Simulation summary

At the r2SCAN level, aluminum niobate in P2 shows a formation energy from the elements of -2.91 eV per atom.

According to LDA, the (112̄0) surface plane of FeCoNi₃ in R3m (7.4 Å film) has a density of states N(E) averaged over approximately E_F ± 0.2 eV of 1.236 states/eV per atom, an electron spin polarization in an energy window around E_F of -71.99 % and a largest local magnetic moment (spin contribution) of 2.988 Bohr magnetons.

According to LDA, a neutral Al vacancy (5-fold site) in Sr3Al11 in Immm (42-atom cell) has a density of states N(E) averaged over approximately E_F ± 0.4 eV of 0.416 states/eV per atom.

According to PET-OMat-S (machine-learned potential), a neutral Ti antisite on the Ta site in Ti₂Ta₂Co in I4/mmm (25-atom cell, from the pure elements) (remark: doubtful: it relaxed to a cell whose proportions differ from the given one's by over 8%) has a formation energy E_f of -0.14 eV.

At the HISS+SOC level, the (112̄0) surface plane of CsTiO₆I in P312 (5.2 Å film) shows an E_vac − E_CBM of 3.58 eV.

According to PBEsol, a (100)-cut slab of YMnPdSi₂ (about 8 Å thick, with Cu for the outermost Mn) has a density of states N(E) averaged over approximately E_F ± 0.2 eV of 0.634 states/eV per atom, an electron spin polarization in an energy window around E_F of 1.14 % and a largest local magnetic moment (spin contribution) of 2.665 Bohr magnetons.

At the r2SCAN level, a neutral Lu vacancy in Lu2O2Se in P63/mmc (30-atom cell) shows a mean outward relaxation of the nearest neighbours around the defect of 0.251 Å and a greatest distance moved by any host atom of 0.279 Å.

At the r2SCAN level, the (110) surface plane of germanium ditelluride in I4̄2d (8.2 Å film) shows an E_vac − E_CBM of 4.15 eV.

According to PBEsol, the (111) surface plane of Sc₆In₂O in Fm3̄m (5.1 Å film) has a vacuum work function of 3.92 eV.

According to HSE06, the (010) surface plane of Zr₂NiCu in P2₁/m (6.2 Å film) has a density of states N(E) averaged over approximately E_F ± 0.2 eV of 0.747 states/eV per atom.

At the BEEF-vdW level, the (101̄0) surface plane of LuCuAl in P6̄2m (12.1 Å film) shows a calculated band gap of 0.00 eV.

At the optPBE-vdW level, the (001) surface plane of Cu₄MnSe₄ in I4̄2m (22.2 Å film) shows a density of states N(E) averaged over approximately E_F ± 0.2 eV of 0.422 states/eV per atom, an electron spin polarization in an energy window around E_F of 84.69 % and a largest local magnetic moment (spin contribution) of 3.356 Bohr magnetons.

According to WC, the (001) surface plane of Sc₄In₂O in I4/mmm (15.1 Å film) has a vacuum work function of 3.56 eV.

At the HSE06 level, Sn substituting for Ca in rock-salt CaO in Fm-3m (1 in 16) shows a calculated maximum gap around the Fermi energy of 3.087 eV and a calculated HOMO-LUMO gap of 3.087 eV. As measured, undoped CaO (Fm-3m) has a band gap of 6.9 eV (direct, optical).

According to r2SCAN, Co₂CuAg₃Al₄ in Amm2 has a density of states N(E) averaged over approximately E_F ± 0.4 eV of 0.445 states/eV per atom, an electron spin polarization in an energy window around E_F of -25.88 % and a largest local magnetic moment (spin contribution) of 1.994 Bohr magnetons.

According to optB88-vdW, a Mn-on-vanadium substitution in CaVB₄ in P6/mmm (1 in 4) (remark: doubtful: the average over energy may be far from the value at the Fermi level itself, and can even change the other way) has a density of states N(E) averaged over approximately E_F ± 0.4 eV of 0.386 states/eV per atom.

At the HSE06 level, the (100) surface plane of Co₃Pd in I4/mmm (5.4 Å film) (remark: doubtful: the run may have ended in a false, metastable or unconverged electronic or spin state) shows a density of states N(E) averaged over approximately E_F ± 0.2 eV of 0.298 states/eV per atom, an electron spin polarization in an energy window around E_F of -26.20 % and a largest local magnetic moment (spin contribution) of 2.268 Bohr magnetons.

At the PBEsol+DMFT level, Ni₃CuO in Pm3̄m shows a maximum dynamically screened moment of a d shell in the paramagnetic state of 0.233 Bohr magnetons and a maximum instantaneous local moment of a d shell of 1.014 Bohr magnetons.

According to r2SCAN, Fe3Co2Pt3Ni4 in Pm has a density of states N(E) averaged over approximately E_F ± 0.4 eV of 0.561 states/eV per atom, an electron spin polarization in an energy window around E_F of -43.07 % and a largest local magnetic moment (spin contribution) of 3.197 Bohr magnetons.

At the r2SCAN level, Sc₂Pd₂Pb in P4/mbm shows a mass density of 8.700 g/cm3, a mean distance to the closest neighbouring atom of 2.820 Å, a lattice parameter a of 7.657 Å, a cell parameter along the c axis of 3.320 Å and a mean Pb–neighbor distance (14 nearest neighbors) of 3.222 Å.

According to GAM, the (101) surface plane of NaTlO₂ in I4₁/amd (8.5 Å film) (remark: doubtful: it includes the strain energy of another functional's geometry) has a surface energy of 0.46 J m⁻².

According to r2SCAN, Zr6AlGaN2 in Amm2 has a formation energy from the elements of -1.17 eV per atom.

At the HSE06 level, a Sb-on-Ge substitution in BaAu₃Ge in C2/m (1 in 6) shows an energy of substitution of 0.06 eV.

At the HSE06 level, a Cd-on-Mg substitution in spinel magnesium orthosilicate (1 in 16) shows a calculated maximum gap around the Fermi energy of 6.108 eV and a calculated HOMO-LUMO gap of 6.108 eV. Experimentally, undoped Mg2SiO4 (forsterite, Pnma) has a band gap of 8.7 eV (300 K, normal-incidence specular reflectance).

At the HSE06 level, Cd₆SSe₂Te₃ in Cm shows a calculated maximum gap around the Fermi energy of 1.188 eV and a calculated HOMO-LUMO gap of 1.188 eV.

At the HSE06 level, a neutral vacancy on the Na sublattice (site 1 of 2) in Na₃GaI₄ in I4/mmm (32-atom cell) (remark: doubtful) shows a net μ_spin per cell of 0.000 Bohr magnetons and a largest local magnetic moment (spin contribution) of 0.000 Bohr magnetons.

According to r2SCAN, a K-on-Y substitution in tetragonal yttrium disilicide (10% K) has a density of states N(E) averaged over approximately E_F ± 0.4 eV of 0.426 states/eV per atom.

At the r2SCAN level, neutral B at an interstitial site in Sr₅Al₅Sn in P6̄m2 (44-atom cell) shows a density of states N(E) averaged over approximately E_F ± 0.4 eV of 0.325 states/eV per atom.

At the PBEsol level, a neutral C antisite on the Al site (4-fold site) in GdAl₃C₃ in P6₃/mmc (42-atom cell) shows a density of states N(E) averaged over approximately E_F ± 0.4 eV of 0.090 states/eV per atom, an electron spin polarization in an energy window around E_F of 10.94 %, a net μ_spin per cell of 42.46 Bohr magnetons and a largest local magnetic moment (spin contribution) of 6.920 Bohr magnetons.

According to PBEsol, the (110) surface plane of MnCo₄Ga₅ in P4/mmm (5.9 Å film) has a mean distance to the closest neighbouring atom of 2.431 Å, a separation of the film's two opposite outermost atomic planes of 4.358 Å and a minimum interatomic distance of 2.380 Å.

According to HISS, the (010) surface of Li2BrI in Cm (8.6 Å film) has an E_vac − E_CBM of 1.77 eV.

At the r2SCAN+rVV10 level, Ge3Bi12Si2Te19 in Cm (close pair) shows a calculated HOMO-LUMO gap of 0.092 eV.